Calculated properties

Compound, Symmetry, Theory, Remark, Result
CoAgAl2, I-4m2, EAM (force field), doubtful: it relaxed to a cell whose proportions differ from the given one's by over 8%, elastic constant C44 59.65 GPa; Poisson's ratio (Hill) 0.343; polycrystalline P-wave velocity 5.620 km/s; polycrystalline shear wave velocity 2.747 km/s; Debye temperature from elastic constants 369.3 K
rhombohedral BiI3, R-3, PET-OMAD-S+D3(BJ) (machine-learned potential), -, elastic constant C44 9.59 GPa; Poisson's ratio (Hill) 0.284
Co4Ga3Ge (cobalt gallium germanide), P4/mmm, PET-OMat-S (machine-learned potential), -, elastic constant C44 70.37 GPa; Poisson's ratio (Hill) 0.370; polycrystalline P-wave velocity 5.011 km/s; polycrystalline shear wave velocity 2.277 km/s; Debye temperature from elastic constants 332.8 K
BaAuIn2Si, I4mm, PET-MAD-S 1.6 (machine-learned potential), -, elastic constant C44 37.65 GPa; Poisson's ratio (Hill) 0.280; polycrystalline P-wave velocity 3.551 km/s; polycrystalline shear wave velocity 1.964 km/s; Debye temperature from elastic constants 222.3 K
Mn2ZnC (manganese zinc carbide), P63/mmc, PET-OMat-S (machine-learned potential), -, elastic constant C44 85.90 GPa; Poisson's ratio (Hill) 0.271
KInF3 (potassium indium fluoride), R-3, vdW-DF, -, elastic constant C44 4.96 GPa; Poisson's ratio (Hill) 0.387; polycrystalline P-wave velocity 3.366 km/s; polycrystalline shear wave velocity 1.444 km/s; Debye temperature from elastic constants 178.3 K
intermetallic Sc2Pd3Sn2, R3m, PET-OMat-S (machine-learned potential), -, elastic constant C44 25.08 GPa; Poisson's ratio (Hill) 0.407; polycrystalline P-wave velocity 4.067 km/s; polycrystalline shear wave velocity 1.610 km/s; Debye temperature from elastic constants 201.2 K
intermetallic YScPd2Ga2, P-3m1, PET-OMAD-S (machine-learned potential), -, elastic constant C44 26.03 GPa; Poisson's ratio (Hill) 0.345; polycrystalline P-wave velocity 4.392 km/s; polycrystalline shear wave velocity 2.134 km/s; Debye temperature from elastic constants 271.7 K
intermetallic BaCuAg2In, I4mm, PET-OMat-S (machine-learned potential), -, elastic constant C44 14.14 GPa; highest Γ-point phonon frequency of the simulation cell 147.9 cm-1; Poisson's ratio (Hill) 0.399; polycrystalline P-wave velocity 2.932 km/s; polycrystalline shear wave velocity 1.201 km/s; Debye temperature from elastic constants 138.3 K
intermetallic SrAg5In, I-4m2, SevenNet-0 (machine-learned potential), -, elastic constant C44 15.46 GPa; Poisson's ratio (Hill) 0.377; polycrystalline P-wave velocity 3.207 km/s; polycrystalline shear wave velocity 1.423 km/s; Debye temperature from elastic constants 170.8 K
Th2NBiO, I-4m2, MACE-MPA-0 (machine-learned potential), -, elastic constant C44 31.43 GPa; Poisson's ratio (Hill) 0.288; polycrystalline P-wave velocity 3.740 km/s; polycrystalline shear wave velocity 2.040 km/s; Debye temperature from elastic constants 243.5 K
Cd3Hg2STe4, R3m, Stillinger-Weber (force field), -, elastic constant C44 17.79 GPa; Poisson's ratio (Hill) 0.312; polycrystalline P-wave velocity 3.293 km/s; polycrystalline shear wave velocity 1.720 km/s; Debye temperature from elastic constants 180.6 K
K2NaNbO4 (potassium sodium niobium oxide), I-4, SevenNet-l3i5 (machine-learned potential), -, elastic constant C44 20.46 GPa; Poisson's ratio (Hill) 0.343; polycrystalline P-wave velocity 4.522 km/s; polycrystalline shear wave velocity 2.211 km/s; Debye temperature from elastic constants 271.7 K
GaZn2PN4, I-4, PET-MAD-S 1.6 (machine-learned potential), -, elastic constant C44 155.7 GPa; Poisson's ratio (Hill) 0.261; polycrystalline P-wave velocity 7.680 km/s; polycrystalline shear wave velocity 4.371 km/s; Debye temperature from elastic constants 658.6 K
Cd3ZnTe4 (cadmium zinc telluride), I-42m, r2SCAN meta-GGA, -, elastic constant C44 22.96 GPa; Poisson's ratio (Hill) 0.329; polycrystalline P-wave velocity 3.377 km/s; polycrystalline shear wave velocity 1.706 km/s; Debye temperature from elastic constants 177.3 K
intermetallic ScCuIn, P63/mmc, PET-OMat-S (machine-learned potential), -, elastic constant C44 34.73 GPa; Poisson's ratio (Hill) 0.294; polycrystalline P-wave velocity 4.469 km/s; polycrystalline shear wave velocity 2.413 km/s; Debye temperature from elastic constants 300.8 K